At the B2GP-PLYP-D3(BJ)//ωB97X-D3(BJ) level, the gas-phase dissociative electron attachment e⁻ + NMe2Pr → nPr⁻ + NMe2 (parent molecule: N,N-dimethylpropylamine) (remark: not checked against measurements) shows a thermochemical threshold energy at 0 K of 3.34 eV.
At the PBE0-D3(BJ)//ωB97X-D3(BJ) level, dissociative electron capture by gaseous FeOCl to give FeCl⁻ and atomic oxygen (remark: not checked against measurements; a ground state's spin is unsure) shows a thermochemical threshold energy at 0 K of 2.92 eV.